First-principles data

Formula; Symmetry; System; Theory; Remark; Result
amorphous In-Ga-Zn oxide (In:Ga:Zn = 1:2:1); -; "Zn atom (bonded to 4 O; 2.51 Å from the defect) at interstitial H (charge +1; as a hydroxyl; nearest metals Ga at 2.5 Å, Zn at 2.5 Å, Zn at 2.6 Å, In at 2.8 Å and Ga at 3.0 Å)"; HSE06 on r2SCAN geometries; "such values missed their lab check; a learned potential made the glass"; ⁶⁷Zn NMR quadrupolar coupling parameter C_Q 21.8 MHz
H atom transfer from adsorbed CH₃CHNCH₃ to the Al-terminated Ni₂Al₃(10-11) surface, leaving CH₃CNCH₃*; -; -; harmonic transition-state theory on optB88-vdW//rev-vdW-DF2; the same calculation in rev-vdW-DF2 missed its lab check on barriers; "decadic logarithm of the forward rate coefficient in s⁻¹ at 200 °C 8.7; decadic logarithm of the forward rate coefficient in s⁻¹ at 300 °C 9.5; decadic logarithm of the forward rate coefficient in s⁻¹ at 400 °C 10.1; log10 of the reverse rate coefficient in s⁻¹ per surface site at 300 °C, for unit coverages of the reacting species 8.2; log10 of the reactive sticking probability at 300 °C 0.0"
bare (10-10)-oriented β-Si₃N₄ surface; -; "surface Si atom (bonded to 3 N, and to Cl of the adsorbate; 0.4 Å above the adsorbate-free surface's top heavy atom) beside reacted SiH2Cl2 (split into ClH2Si (on N) and Cl (on Si)), 0.76 nm⁻² coverage"; r2SCAN on r2SCAN+rVV10 geometries; other products may be lower; "Q_Bader of Si (ground state) 3.06 e; Si Bader charge (core-hole state, incl. hole charge) 2.91 e"
loss of one O atom from adsorbed O₃ to the Rh(211) surface, leaving O₂* and O*, at a CH₂CHCH₂ precoverage of 2.8 per nm²; -; A = 1.07 nm²; optB88-vdW//rev-vdW-DF2; "the same calculation in rev-vdW-DF2 missed its lab check on clean surfaces' barriers; an adsorbed state may be short-lived; it may split as it lands; the layer rearranges into a higher form than its reference, and a lower one may exist; no saddle, as the path falls straight to the products; the top lies below the separated reactants or products"; barrier along the proposed path, relative to the adsorbed reactant -0.05 eV
gas-phase dissociative electron attachment e⁻ + SbCl2(NEtMe) → SbCl(NEtMe) + Cl⁻; -; -; ωB97M-V//ωB97X-D3(BJ); not checked against measurements; thermodynamic energy threshold E_thr at 0 K -0.09 eV
Si(001)-(2×1) reconstructed surface with no other adsorbates; -; reaction CH3* + H* → CH4(g) (recombinative desorption) at facing atoms of two dimer rows (Si-CH3 and Ge-H), simulation cell of area 2.36 nm²; transition-state theory on HSE06-D3(BJ)//r2SCAN+rVV10; "r2SCAN+rVV10 missed its lab check on barriers; a bare dimer is flat rather than buckled in some state; a spin crossing wasn't calculated"; "decadic logarithm of the unimolecular rate constant in s⁻¹ for barrier crossing at 400 °C -6.5; decadic logarithm of the unimolecular rate constant in s⁻¹ for barrier crossing at 600 °C -2.0; decadic logarithm of the unimolecular rate constant in s⁻¹ for barrier crossing at 800 °C 0.9; decadic logarithm of the unimolecular rate constant in s⁻¹ for barrier crossing at 1000 °C 2.9"
rhombohedral YOF; -; Rh dopant on an Y site; r²SCAN; -; "minimum Rh–O interatomic distance in charge state -4 2.06 Å; distance of the Rh atom from the lattice site, charge -4 1.20 Å"
SiO₂ on the polar planes of SiC (4H polytype, model 4); -; "C atom (bonded to 1 O at 1.40 Å and 3 C at 1.63 to 1.67 Å; bonded to the added O; 0.9 Å into the 4H-SiC from the interface at the Si face (0001) of 4H-SiC) at a regular C-C bond with added O (charge 0; 0.5 Å into the 4H-SiC from the interface at the Si face (0001) of 4H-SiC) in a stack"; r2SCAN ΔSCF on HSE06 geometries; "atoms' shifts narrowly missed their lab check; one small model of the interface; a bond of the stack has broken; the named bond stays whole, and another breaks"; EB(C 1s) − ⟨EB⟩(C 1s inside defect-free 4H-SiC) 4.24 eV
dissociation of adsorbed CH₃CCH into adsorbed CH₃CC and H on the Hf/N-terminated HfN(100) surface; -; -; harmonic transition-state theory on r2SCAN+rVV10//rev-vdW-DF2; the same calculation in rev-vdW-DF2 missed its lab check on barriers; "decadic logarithm of the forward rate coefficient in s⁻¹ at 200 °C 4.6; decadic logarithm of the forward rate coefficient in s⁻¹ at 300 °C 6.2; decadic logarithm of the forward rate coefficient in s⁻¹ at 400 °C 7.3; log10 of the reverse rate coefficient in s⁻¹ per surface site at 300 °C, for unit coverages of the reacting species 4.3; log10 of the reactive sticking probability at 300 °C 0.0"
an O vacancy near the interface of Si4O5N2 on Si(001); -; 4.7 Å into the amorphous Si4O5N2 from interface 1, total charge 0, reaction: among the atoms of Si-Si + HF, a step that breaks F-H and forms Si-H and Si-F; r2SCAN+rVV10; "one path at one site in one model; a more direct path may be much lower; the start is hardly a minimum; may include a change elsewhere in the stack; the reactants have a lower arrangement; not checked against measurements"; forward activation energy 0.00 eV
monoclinic ZrO2; P21/c; Mg on Zr's site next to Ta on Zr's site, charge -1, atom: O with 1 Ta at 1.99 Å, 1 Zr at 2.06 Å and 1 Mg at 2.12 Å, 2.0 Å from the defect; HSE06 ΔSCF on r2SCAN geometries; such values missed their lab check; "O 1s binding energy shift with respect to the corresponding site in the pristine bulk -0.28 eV; ΔEB(O 1s) relative to the perfect-crystal O site average -0.53 eV"
elementary step SiHCl₃(ads) → SiHCl₂(ads) + Cl(ads) on CO-precovered (5.7 nm⁻²) δ-Ni₂Si(100) with Ni termination, indexed in the b < a < c setting; -; A = 1.05 nm²; r2SCAN+rVV10//rev-vdW-DF2; "not checked against measurements; the layer rearranges into a higher form than its reference, and a lower one may exist; it may split as it lands"; reaction energy E_rxn, non-interacting separate adsorbates -0.79 eV
amorphous gallium-zinc oxide (5:1 Ga:Zn); -; "O atom (bonded to 2 Ga and 1 Zn; 2.67 Å from the defect) at interstitial H (charge -1; as H on metal; nearest metals Zn at 1.7 Å, Ga at 1.7 Å, Zn at 2.8 Å, Ga at 3.1 Å and Ga at 3.1 Å)"; HSE06 on r2SCAN geometries; "such values missed their lab check; a learned potential made the glass; usually not the lowest form at this charge"; ¹⁷O QCC (C_Q) 4.76 MHz
amorphous 5:1:6 indium-gallium-zinc oxide; -; "Zn atom (bonded to 4 O; 2.92 Å from the defect) at interstitial H (charge -1; as a hydroxyl; nearest metals Zn at 2.4 Å, In at 2.4 Å, Zn at 2.4 Å, In at 2.5 Å and Zn at 2.9 Å)"; LAK on r2SCAN geometries; "such values missed their lab check; a learned potential made the glass; the structure isn't a minimum in HSE06; it may ionize in a larger cell; metals trap two of the electrons, and in HSE06 such forms are almost never as stable as charge +1"; ⁶⁷Zn NMR quadrupolar coupling parameter C_Q -16.3 MHz
reaction of adsorbed Al(CH₃)₃Cl with adsorbed ZrCl₃ to adsorbed Al(CH₃)₂Cl and adsorbed Zr(CH₃)Cl₃ on Al-terminated D0₂₃-ZrAl₃(110); -; -; optB88-vdW//rev-vdW-DF2; "the same calculation in rev-vdW-DF2 missed its lab check; the path's real top is probably higher; only an estimate, as no saddle converged"; transition-state energy relative to the separately adsorbed reactants 0.13 eV
α-cristobalite SiO2(101) with 4.9 single silanols per nm²; -; "reaction Sn-O-H* + Zr(NMe2)4 → Sn-O-Zr(NMe2)3* + HNMe2 (next cycle's ligand exchange; following O-H* + SnCl4 → O-SnCl3* + HCl and then O-SnCl3* + H2O → O-SnCl2(OH)* + HCl and then O-SnCl2(OH)* + H2O → O-SnCl(OH)2* + HCl and then O-SnCl(OH)2* + H2O → O-Sn(OH)3* + HCl; the grafted Sn is bonded to one O and one OH of the surface), 1.63 nm² cell"; r2SCAN+rVV10; the starting surface has a lower form; final-state Zr–O bond length (new bond) 2.03 Å